First-principles data

Within r²SCAN + spin-orbit coupling + Boltzmann transport with a constant mean free path, Hf2In5 (P4/mbm) (r2SCAN structure) (remark: the same calculation in r2SCAN missed its lab check; so anisotropic that a polycrystal's value can lie far from the mean) is found to have a single-band carrier concentration at 295 K from the absolute value of the mean R$_H$ of 0.886 ×10²² cm⁻³ and a Hall mobility per nm of mean free path at 295 K of 3.20 cm2/V·s.

Within PBE0-D3(BJ)/SMD//B3LYP-D4, the aqueous-phase reaction of HF with SiH$_2$F-SiH$_3$ (Si cluster model) that breaks the Si-Si bond (1 M etchant, 3 more waters treated explicitly, associative channel) (remark: this method missed its lab check) is found to have a maximum Gibbs energy rise from the reactants or any minimum to a later transition state at 25 °C of 84.3 kJ/mol and a log10 k (Eyring, per bond, k in s⁻¹, 25 °C, 1 M etchant) of -2.0.

Within r²SCAN, a vacancy of Be next to interstitial H in wurtzite BeO (P63mc) (in its lowest form at each charge) (remark: not checked against measurements) is found to have a lowest principal value of the force dipole tensor at defect charge q = 0 (positive when it dilates the crystal) of 1.1 eV, a middle principal value of the elastic dipole tensor P$_{ij}$ at q = 0 (positive = expands the crystal) of 2.9 eV and a maximum eigenvalue of the elastic dipole tensor P$_{ij}$ for q = 0 (positive = expansive) of 5.2 eV.

Within r²SCAN+rVV10//rev-vdW-DF2, dissociation of adsorbed HCl into Cl* and H* on Mo(110) at a Cl precoverage of 5.3 nm⁻² (slab cell with a surface area of 1.12 nm²) (remark: the same calculation in rev-vdW-DF2 missed its lab check on clean surfaces' barriers; an adsorbed state may be short-lived; the saddle is mainly another motion than the bond's breaking) is found to have an activation barrier relative to the adsorbed reactant of 0.18 eV.

The reaction Mo(CO)6 → Mo(CO)5* + CO at a full inhibitor layer of trichloro(propyl)silane (bound by Si(nPr)Cl3 + H* → SiC3H7Cl2* + HCl; 2.6 per nm²), less one molecule per cell, on amorphous Si3N4 with 4.3 NH2 and 4.3 NH per nm² (1.16 nm² cell, gas at 10 Pa) was studied in transition-state theory on optB88-vdW//r²SCAN+rVV10 (remark: not checked against measurements; its edge-sharing tetrahedra may be unusually reactive; one patch of a glass that a learned potential made; the slab has a lower form; with estimated vibrations), where its Arrhenius activation energy of the surface reaction starting from the adsorbed state at 250 °C equals 1.87 eV, its base-10 logarithm of the unimolecular rate constant from the adsorbed state in s⁻¹ at 250 °C equals -5.7, its log10 of the reverse rate constant in s⁻¹ at 250 °C equals 6.6 and its log10 of the reaction probability per surface collision at 250 °C equals -16.8.

Within r²SCAN+rVV10, the reaction [C6H6N]* + MoO2Cl2 → Cl* + [C6H6N]MoO2Cl at a full inhibitor layer of aniline (bound by aniline + OH* → C6H6N* + H2O; 2.7 per nm²), less one molecule per cell, on amorphous TiO$_2$ with 4.1 OH/nm² (in-plane cell area 1.46 nm²) (remark: an unconfirmed saddle; one patch of a glass that a learned potential made) is found to have an interatomic distance between the reacting molybdenum and nitrogen atoms at the transition state of 2.32 Å, an interatomic distance between the reacting chlorine and titanium atoms at the transition state of 2.99 Å, an interatomic distance between the reacting molybdenum and chlorine atoms at the transition state of 2.34 Å and an interatomic distance between the reacting nitrogen and titanium atoms at the transition state of 2.18 Å.

Within HSE06 + Boltzmann transport with a constant mean free path, LuPtSn (P-62m) (r2SCAN structure) (remark: the same calculation in r2SCAN missed its lab check; so anisotropic that a polycrystal's value can lie far from the mean) is found to have an initial slope dρ_H/dB of the ordinary Hall resistivity for B ∥ a at 295 K (negative if electron-like) of 3.62 ×10⁻¹⁰ m³/C, an ordinary weak-field Hall coefficient at 295 K with the field along the c axis (negative for electron-like carriers) of 29.9 ×10⁻¹⁰ m³/C and an orientationally averaged weak-field ordinary Hall coefficient at 295 K of 12.4 ×10⁻¹⁰ m³/C.

O-atom loss on electron ionization of gaseous AsOF$_2$ (products: AsF$_2$⁺ + O + 2 e⁻) was studied in B2GP-PLYP-D3(BJ)//ωB97X-D3(BJ) (remark: not checked against measurements), where its minimum energy thermochemically required for the reaction at 0 K equals 12.23 eV.